First-principles data

Task: estimate the r²SCAN molecular dynamics result for the recoil ejection of O from the surface of rearranged form of fluorinated wurtzite ZnO(10-10), with F (kick along the outward normal to the O atom, which has 3 O-Zn bonds to the surface and lies 1.73 Å below the highest atom, 1.34 nm² cell at 0 K, one trajectory after a recoil of 7.284 eV).
Answer: largest force drawing O back toward the surface 4.93 eV/Å, vertical distance risen by O at the point of strongest force 1.15 Å, polar emission angle as the O comes clear of the surface 28 °, in-plane kinetic energy of O on leaving the surface 0.08 eV, kinetic energy of the substrate when O clears the surface 0.32 eV and largest substrate-atom displacement u<sub>max</sub> at the instant the emitted O gets clear 0.43 Å